Computed values

NiPtSi2 [Pmc21] / rVV10 / volume 14.1 Å³ per atom